Simulation summary

Cd-site Bi (Bi_{Cd}) in orthorhombic Hg3CdS4 (#31) (substitution level 1/4) was studied in HSE, where its computed max. energy gap near EF equals 1.149 eV and its computed energy separation between the highest filled and lowest empty states equals 0.000 eV.
Si-site In (In_{Si}) (site 2 of 2) in tetragonal BeMgSi2As4 (#82) (substitution level 1/10) was studied in HSE, where its computed max. energy gap near EF equals 1.742 eV and its computed energy separation between the highest filled and lowest empty states equals 0.000 eV.